Computed values

According to one-shot HSE06 on r²SCAN+rVV10 orbitals and geometries, an M-phase (P21/c) Hf0.5Zr0.5O2 (110) film with 8 layers of metal ions and vacuum on both sides (Hf and Zr in alternate planes, bare) (remark: not checked against measurements; the k-mesh can miss a band edge) has an EA (bulk band edge, higher-vacuum-level surface) of 1.38 eV and an electron affinity χ of the lower-E_vac face, referenced to the bulk conduction band minimum of 1.34 eV.

According to one-shot HSE06 on r²SCAN+rVV10 orbitals and geometries, the 6-cation-layer unsupported (001) slab of anatase TiO2 (space group I41/amd) (2×2 cell, with 1 × (O replaced by 2 F) on each face per 57 Å² cell) (remark: not checked against measurements; one-shot gaps come out too wide in this compound; the k-mesh can miss a band edge) has an electron affinity χ (two-surface average) of 4.56 eV and a theoretical band-gap energy (counting any surface states) of 3.8 eV.

At the HSE06 on r²SCAN+rVV10 geometries level, a free-standing (110) film of 6 cation layers cut from tetragonal (P42/nmc) ZrO2 (indexed on a 3.6 × 3.6 × 5.2 Å cell, with 1 × (O added as a peroxide) on each face per 26 Å² cell) (remark: not checked against measurements; it may have no barrier to the lower form; only metastable; the k-mesh can miss a band edge) shows a depth of the bulk conduction band minimum below the mean vacuum level of the two faces of 3.15 eV.

At the one-shot HSE06 on r²SCAN+rVV10 orbitals and geometries level, a freestanding HfO2 membrane with (101) faces and 4 cation layers, derived from the polar oIII polymorph (Pca2_1) (polar axis c, bare) (remark: not checked against measurements; the k-mesh can miss a band edge) shows an electron affinity of the P+ face measured from the bulk EC of 0.53 eV and a bulk-referenced electron affinity (negative polarization face) of 1.66 eV.